First-principles data

amorphous In-Ga-O with In:Ga = 2:1, O atom (bonded to 2 In and 1 Ga at 1.82 to 2.17 Å), defect-free, quenched sample 8 / LAK on r2SCAN geometries (remark: such values missed their lab check; a learned potential made the glass) / ¹⁷O quadrupolar coupling constant C_Q: 3.24 MHz
ligand exchange reaction [In(H2O)6]³⁺ + C3H6NO2⁻ → [In(C3H7NO2)(OH)(H2O)4]²⁺ + H2O in water, ligand, in any protonation state: L-alaninate / PBE0-D3(BJ)/SMD//B3LYP-D4 with 12 explicit outer waters (remark: the same calculation in ωB97M-V/SMD missed its lab check; the method's mean absolute error on like measurements is 3.3 log units; a structure keeps a stray imaginary mode) / log K for binding at 25 °C: 9.3
polar orthorhombic (Pca21) ZrO2 with Sn on 6.25% of the cation sites, clamped to the polar phase's (001) plane at 0% biaxial strain, in its own lowest orientation, one quasi-random Zr30Sn2O64 cell / HSE06 on r2SCAN+rVV10 geometries (remark: not checked against measurements) / HOMO energy relative to the polar Pca2_1 film, anion-aligned: 0.00 eV / conduction-band offset relative to the polar Pca21 film (anion-aligned): 0.00 eV
amorphous In-Ga-Zn oxide (In:Ga:Zn = 3:1:1), O atom (bonded to 2 In and 1 Ga; 2.43 Å from the defect) at interstitial H (charge -1; as a hydroxyl; nearest metals Zn at 2.4 Å, In at 2.6 Å, Ga at 2.6 Å, In at 2.7 Å and In at 2.9 Å) / LAK on r2SCAN geometries (remark: such values missed their lab check; a learned potential made the glass; metals trap two of the electrons, and in HSE06 such forms are almost never as stable as charge +1; includes a lasting rearrangement of the glass) / ¹⁷O quadrupolar coupling constant C_Q: 4.64 MHz
germanium, monovacancy complexed with a substitutional Ga dopant, in its lowest form at each charge / HSE06 (remark: the spin is unsure) / shift of the defect formation energy on -1.5% hydrostatic volume change, q = -1, Fermi level pinned at the valence band maximum: -91 meV / shift of the defect formation energy on +1.5% hydrostatic volume change, q = -1, Fermi level pinned at the valence band maximum: 67 meV / change in defect formation energy at +2% biaxial strain in the (001) plane, most favorable orientation, charge state -1, Fermi level at the VBM: -117 meV / strain-induced shift in formation energy for the lowest-energy defect orientation, uniaxial stress along [110], -1% strain, q = -1, EF = E_VBM: -126 meV / strain-induced shift in formation energy for the lowest-energy defect orientation, uniaxial stress along [110], +1% strain, q = -1, EF = E_VBM: -30 meV
vitreous InGaZnO4, one Ne atom, at one cell's bottleneck, in a ring of 2 Ga, 2 In, 1 Zn and 5 O atoms, centred 1.79 Å from the nearest atom of the undisturbed glass, closest contact Ne to O 2.31 Å, at the transition state / r2SCAN+rVV10 (remark: a learned potential made the glass; bonds of the glass change) / Ne Bader charge: -0.07 e / largest single-atom displacement of the glass network: 1.75 Å / strain energy of the glass network: 0.94 eV / residual network strain energy once the penetrant is removed: 0.45 eV
vitreous MgSiO3, reaction Si-O + H2 → Si-H + H-O of one molecule with one Si-O bond, at one 1.63 Å bond picked as typical, with the attacked Si bonded to 4 O, and the leaving O to 1 Si and 2 Mg at angles of 117° and 125° to the bond / transition-state theory on r2SCAN+rVV10 (remark: not checked against measurements; a learned potential made the glass; other bonds change too; the search is unsure in glasses with a metal; the highest of 3 saddles; includes the molecule's move from another atom, where it may react more easily; rough, as the saddle's unstable mode wasn't resolved; a higher saddle may lie on the way; no tunnelling or back reaction) / log10(k/s⁻¹) at 400 °C, with the molecule already next to the bond: -2.7 / log10(k/s⁻¹) at 900 °C, with the molecule already next to the bond: 3.8
vitreous GeSe2, one CO2 molecule, at one cell's bottleneck, centred 2.62 Å from the nearest atom of the undisturbed glass, closest contact O to Se 2.85 Å / PBE0-D3(BJ) on r2SCAN+rVV10 geometries (remark: not checked against measurements; a learned potential made the glass; the top is approximate, as no saddle converged) / permeation energy barrier ΔE_perm (top of the easiest pathway through the glass, with the free gas as zero): 0.20 eV / diffusion activation energy ED (maximum along the most favourable pathway through the glass, measured from the most stable site): 0.56 eV
amorphous Ga-Zn oxide (Ga:Zn = 2:1), O atom (neighbours Ga at 1.83 Å (which has 4 O), Ga at 1.85 Å (4 O), Zn at 1.98 Å (4 O)), defect-free, quenched sample 6 / r2SCAN (remark: not checked against measurements; a learned potential made the glass) / initial-state O 1s core-level binding energy shift relative to the O average in the defect-free film: 0.04 eV
SiGe (F-43m), recoiling Si atom, bonded to 4 Ge, 144-atom cell at 0 K, kicked along [-1 0.15 0.55], 46° from pointing at a bonded neighbour, on a line that passes 1.1 Å from the Ge atom 4.5 Å ahead, one trajectory after a recoil of 29.7 eV / r2SCAN molecular dynamics / ΔE_pot at 413.19 fs (relative to the pristine crystal): 17.42 eV / ΔE_pot at 618.84 fs (relative to the pristine crystal): 14.82 eV / ΔE_pot at 929.35 fs (relative to the pristine crystal): 12.66 eV / ΔE_pot at 1396.23 fs (relative to the pristine crystal): 8.22 eV
surface step Al(acac)(CH3)* → Al(CH3)* + acac* on NiAl(100), Al-terminated slab, acac: acetylacetonate / RPBE//rev-vdW-DF2 (remark: this method puts whole depositions too far uphill) / reaction energy relative to isolated adsorbed species, without coadsorbate interactions: -0.17 eV
vitreous GeS2, reaction S-S + HCl → S-Cl + H-S of one molecule with one S-S bond, at one 2.06 Å bond picked for a low transition state, with the attacked S bonded to 1 S and 1 Ge, and the leaving S to 2 S at an angle of 107° to the bond, with the molecule beside it, before it reacts / r2SCAN+rVV10 (remark: a learned potential made the glass) / Bader effective charge of the S being attacked: -0.34 e / Bader effective charge of the departing S atom: 0.02 e / net Bader charge on the reacting molecule's Cl: -0.28 e / Bader charge q(H) of the transferred atom: 0.30 e
elementary step Pt(cyclo[CH2CH2CHCHCH2CHCHCH])(CH3)2(ads) → Pt(CH3)2(ads) + cyclo[CH2CH2CHCHCH2CHCHCH](ads) on the Pt(111) surface / harmonic transition-state theory on rev-vdW-DF2 (remark: this method missed its lab check on barriers; an adsorbate's ring lies on the surface, and has nearly left its metal) / decadic logarithm of the forward rate coefficient in s⁻¹ at 200 °C: 7.3 / decadic logarithm of the forward rate coefficient in s⁻¹ at 300 °C: 8.4 / decadic logarithm of the forward rate coefficient in s⁻¹ at 400 °C: 9.2
aluminium nitride, Zn incorporated on the Al sublattice complexed with Ge incorporated on the Al sublattice, charge +1, spin 1/2, about C1 symmetry, nucleus: Zn with 4 N at 1.95 to 2.22 Å, part of the defect, 2.22 Å from the atom with the most spin / HSE06 (remark: the isotropic part lacks core polarization) / smallest-magnitude principal value of the ⁶⁷Zn hyperfine tensor: -35.4 MHz / intermediate-magnitude principal value of the ⁶⁷Zn hyperfine tensor: -59.9 MHz / principal component of A(⁶⁷Zn) with the largest absolute value: -63.2 MHz
(101)-oriented alpha-cristobalite SiO2 with 4.9 Q3 Si-OH surface sites per nm², band of the Si-O stretch of O bonded to Mg and Si (the lower in wavenumber of 2 such; one mode per cell) at the reacting site before the step Mg-O-H* + HfCl4 → Mg-O-HfCl3* + HCl (earlier: MgCp2 binds at O-H and loses Cp as CpH, then H2O replaces the grafted group's Cp with OH, releasing CpH), 1.6 nm² cell / r2SCAN+rVV10 (remark: not checked against measurements; other bonds also changed, which the equation doesn't show) / IR band intensity per simulation cell (electric field along the surface normal): 100 km/mol
(Y, Ta):HfO2, antipolar orthorhombic Pbca, Y/(all cations) = 6.25%, Ta/(all cations) = 6.25%, clamped to the polar phase's (001) plane at -2% biaxial strain, in its own lowest orientation, one quasi-random Hf28Y2Ta2O64 cell / r2SCAN+rVV10 / effective number of nearest neighbors of Y: 6.8 / mean Y bond length: 2.260 Å / effective number of nearest neighbors of Hf: 6.8 / mean Hf bond length: 2.134 Å / effective number of nearest neighbors of Ta: 6.8 / mean Ta bond length: 2.051 Å
AlGa7As8 (F-43m), Cl incorporated on the As sublattice, an ordered alloy, on the 16e site with 4 Ga neighbours at a mean 2.46 Å / HSE06 / distance between Cl and its nearest neighbor Ga in the 0 charge state: 2.41 Å / off-center distance of the Cl dopant, charge state 0: 0.97 Å
C (Fd-3m), I on C's site / DD-RSH-CAM / distance between I and its nearest neighbor C in the +2 charge state: 1.89 Å / off-center distance of the I dopant, charge state +2: 0.14 Å / distance between I and its nearest neighbor C in the +1 charge state: 1.91 Å / off-center distance of the I dopant, charge state +1: 0.27 Å
gas-phase dissociation SbMe2(NEtMe)⁺ → SbMe(NEtMe) + CH3⁺ / ωB97M-V//ωB97X-D3(BJ) (remark: not checked against measurements) / dissociation energy at 0 K: 5.02 eV
TiTaN2 (I41/amd), F trapped at a vacancy of Ta / r2SCAN (remark: not checked against measurements; the real crystal is probably full of vacancies, unlike this ideal one; the lone vacancy reconstructs, with one Ti atom moved from its own site to a site of Ta) / log₁₀ cv for 50% F trapping at 100 °C (cv in vacancies per host atom): -20.3 / log₁₀ cv for 50% F trapping at 400 °C (cv in vacancies per host atom): -11.2 / log₁₀ cv for 50% F trapping at 800 °C (cv in vacancies per host atom): -7.0
gaseous RuBr4, name: ruthenium tetrabromide / binary-encounter-Bethe (BEB) theory on G0W0 levels//ωB97X-D3(BJ) (remark: not checked against measurements) / electron-impact TICS at 10 eV: 0.186 Å² / electron-impact TICS at 12 eV: 1.33 Å² / electron-impact TICS at 15 eV: 5.11 Å² / electron-impact TICS at 20 eV: 10.8 Å² / electron-impact TICS at 30 eV: 17.6 Å² / electron-impact TICS at 50 eV: 22.1 Å²
amorphous Ga-Zn-O with Ga:Zn = 5:1, Ga atom (bonded to 4 O; 2.73 Å from the defect) at interstitial H (charge -1; as a hydroxyl; nearest metals Ga at 2.4 Å, Zn at 2.5 Å, Zn at 2.5 Å, Ga at 2.6 Å and Ga at 2.7 Å) / HSE06 on r2SCAN geometries (remark: such values missed their lab check; a learned potential made the glass; metals trap two of the electrons; includes a lasting rearrangement of the glass) / C_Q(⁷¹Ga): 15.0 MHz
C_Si defect near the polar-face SiO2/4H-SiC interface, 2.3 Å into the amorphous SiO2 from interface 2, the C face, (000-1), of 4H-SiC against SiO2, at a site bonded to 4 O / HISS (remark: one site in one model; includes a wider rearrangement of the stack; the same calculation in HSE06 missed its lab check) / (+1/0) charge transition level above the VBM of 4H-SiC: 0.05 eV
unpassivated Si(100) reconstructed into asymmetric dimers with p(2×2) periodicity, band of the antisymmetric Si-C stretch of CH3 bonded to Si (mixed with the rock of CH3 bonded to Si; the lower in wavenumber of 2 such; one mode per cell) at the reacting site after the step SiMe3Cl → SiMe3* + Cl*, 1.2 nm² cell / r2SCAN+rVV10 (remark: the product may have lower forms) / mean length of the bonds involved in the stretch: 1.874 Å / bond-projected interatomic force constant in Cartesian coordinates: 13.9 eV/Å² / contribution of the assigned motion to the band: 53 %